NH4CuPO4·H2O [P21/c] by r2SCAN+rVV10 shifted to the HSE06 gap -> onset of direct absorption at 1 per μm 4.34 eV, calculated onset above band gap 0.09 eV, onset of direct absorption at 10 per μm 5.20 eV, direct absorption at 589 nm 0.00 per μm, efficiency of an ideal solar cell 0.5 μm thick by direct absorption 0.0 %
CaTaF7 [P2_1/m, monoclinic] by r2SCAN shifted to the HSE06 gap -> onset of direct absorption at 1 per μm 7.90 eV, calculated onset above band gap 0.11 eV, onset of direct absorption at 10 per μm 8.26 eV, direct absorption at 589 nm 0.00 per μm, efficiency of an ideal solar cell 0.5 μm thick by direct absorption 0.0 %
SrSn(PO4)2 [C2/m, monoclinic] by r2SCAN shifted to the HSE06 gap -> onset of direct absorption at 1 per μm 6.59 eV, calculated onset above band gap 0.83 eV, onset of direct absorption at 10 per μm 7.07 eV, direct absorption at 589 nm 0.00 per μm, efficiency of an ideal solar cell 0.5 μm thick by direct absorption 0.0 %
MgSeF6 [P21/c] by r2SCAN shifted to the HSE06 gap -> onset of direct absorption at 1 per μm 6.03 eV, calculated onset above band gap 0.07 eV, onset of direct absorption at 10 per μm 6.08 eV, direct absorption at 589 nm 0.00 per μm, efficiency of an ideal solar cell 0.5 μm thick by direct absorption 0.0 %
MgMoO4 [C2/c, monoclinic] by r2SCAN+rVV10 shifted to the HSE06 gap -> onset of direct absorption at 1 per μm 4.62 eV, calculated onset above band gap 0.20 eV, onset of direct absorption at 10 per μm 4.97 eV, direct absorption at 589 nm 0.00 per μm, efficiency of an ideal solar cell 0.5 μm thick by direct absorption 0.0 %
Mg2B2O5 [P-1, triclinic] by r2SCAN shifted to the HSE06 gap -> onset of direct absorption at 1 per μm 7.46 eV, calculated onset above band gap 0.28 eV, onset of direct absorption at 10 per μm 8.80 eV, direct absorption at 589 nm 0.00 per μm, efficiency of an ideal solar cell 0.5 μm thick by direct absorption 0.0 %
MnHC2O3 [P2_1/c, monoclinic] by r2SCAN shifted to the HSE06 gap -> onset of direct absorption at 1 per μm 2.89 eV, calculated onset above band gap 0.03 eV, onset of direct absorption at 10 per μm 3.30 eV, direct absorption at 589 nm 0.00 per μm, efficiency of an ideal solar cell 0.5 μm thick by direct absorption 5.7 %
Ca2SiS4 [P2_1/m, monoclinic] by r2SCAN shifted to the HSE06 gap -> onset of direct absorption at 1 per μm 4.38 eV, calculated onset above band gap 0.84 eV, onset of direct absorption at 10 per μm 4.86 eV, direct absorption at 589 nm 0.00 per μm, efficiency of an ideal solar cell 0.5 μm thick by direct absorption 0.0 %
ZrCl4 [Pca2_1, orthorhombic] by r2SCAN+rVV10 shifted to the HSE06 gap -> onset of direct absorption at 1 per μm 4.88 eV, calculated onset above band gap 0.03 eV, onset of direct absorption at 10 per μm 5.04 eV, direct absorption at 589 nm 0.00 per μm, efficiency of an ideal solar cell 0.5 μm thick by direct absorption 0.0 %
C8H22I4N2Pb [P21/c] by r2SCAN+rVV10 shifted to the HSE06 gap -> onset of direct absorption at 1 per μm 2.83 eV, calculated onset above band gap 0.00 eV, onset of direct absorption at 10 per μm 3.52 eV, direct absorption at 589 nm 0.00 per μm, efficiency of an ideal solar cell 0.5 μm thick by direct absorption 6.4 %
Rb2RhF5 [P4/mmm, tetragonal] by r2SCAN shifted to the HSE06 gap -> onset of direct absorption at 1 per μm 5.74 eV, calculated onset above band gap 3.07 eV, onset of direct absorption at 10 per μm 6.48 eV, direct absorption at 589 nm 0.00 per μm, efficiency of an ideal solar cell 0.5 μm thick by direct absorption 0.8 %
BaNiH6 [R-3m, rhombohedral] by r2SCAN shifted to the HSE06 gap -> onset of direct absorption at 1 per μm 3.48 eV, calculated onset above band gap 0.28 eV, onset of direct absorption at 10 per μm 3.59 eV, direct absorption at 589 nm 0.00 per μm, efficiency of an ideal solar cell 0.5 μm thick by direct absorption 1.2 %
Mg3InGaO6 [R3m, rhombohedral] by r2SCAN shifted to the HSE06 gap -> onset of direct absorption at 1 per μm 4.30 eV, calculated onset above band gap 0.50 eV, onset of direct absorption at 10 per μm 5.14 eV, direct absorption at 589 nm 0.00 per μm, efficiency of an ideal solar cell 0.5 μm thick by direct absorption 0.0 %
Sr3ZnPtO6 [R-3c, rhombohedral] by r2SCAN shifted to the HSE06 gap -> onset of direct absorption at 1 per μm 4.56 eV, calculated onset above band gap 0.16 eV, onset of direct absorption at 10 per μm 4.96 eV, direct absorption at 589 nm 0.00 per μm, efficiency of an ideal solar cell 0.5 μm thick by direct absorption 0.0 %
PbBrF [P4/nmm, tetragonal] by r2SCAN shifted to the HSE06 gap -> onset of direct absorption at 1 per μm 4.58 eV, calculated onset above band gap 1.06 eV, onset of direct absorption at 10 per μm 4.72 eV, direct absorption at 589 nm 0.00 per μm, efficiency of an ideal solar cell 0.5 μm thick by direct absorption 0.0 %
LiCrGe2O6 [P2_1/c, monoclinic] by r2SCAN+U shifted to the HSE06 gap -> onset of direct absorption at 1 per μm 4.81 eV, calculated onset above band gap 0.20 eV, onset of direct absorption at 10 per μm 6.31 eV, direct absorption at 589 nm 0.00 per μm, efficiency of an ideal solar cell 0.5 μm thick by direct absorption 0.0 %